Calculations on the silyl-transfer reaction MoCl₄ + Si₂H₆ → Mo(SiH₃)Cl₃ + SiH₃Cl in the gas phase with ωB97M-V on a saddle from the learned potential OrbMol-v2 (remark: not checked against measurements; DFT didn't confirm this saddle) yield a transition-state electronic energy relative to the separated reactants (triplet path) of 97.6 kJ/mol.
Calculations on the gas-phase ligand exchange SiH(N(CH3)2)3 + Al(CH3)3 → Si(CH3)(N(CH3)2)3 + AlH(CH3)2 with PW6B95-D3(BJ) on a saddle from the learned potential OrbMol-v2 (remark: not checked against measurements; DFT didn't confirm this saddle) yield a singlet TS electronic energy with respect to the isolated reactants of 29.8 kJ/mol.